the reaction Ru(CH2CHCHCH2)(PhEt)* → Ru(PhEt)* + CH2CHCHCH2* on Ru(0001) precovered with 7.5 H per nm², 1.59 nm² cell, PhEt: ethylbenzene / harmonic transition-state theory on rev-vdW-DF2 (remark: this method missed its lab check on clean surfaces' barriers; the barrier may be far too high, as the path may not begin at the reactant's lowest pose; DFT didn't follow the whole path; may be too fast, as any rise to the separated fragments isn't counted) / log10 kf(200 °C) in s⁻¹: 2.1 / log10 kf(300 °C) in s⁻¹: 3.9 / log10 kf(400 °C) in s⁻¹: 5.2 / log10 of the reactive sticking coefficient at 300 °C, neglecting site blocking by the layer: 0.0